DFT results

β-Ga2O3 [C2/m, monoclinic], substitutional lithium impurity at the gallium site next to a substitutional lithium impurity at the gallium site, charge -1, spin 1/2, on the Ga site with 4 O at a mean 1.84 Å and the Ga site with 4 O at a mean 1.84 Å, about C2 symmetry, nucleus: Li with 4 O at 1.87 to 2.10 Å, part of the defect, 1.91 Å from the atom with the most spin, mean of 2 alike by DD-PBE0 on HSE06 geometries (remark: the sign means little, as η is near 1) => ⁷Li quadrupolar coupling constant CQ -0.24 MHz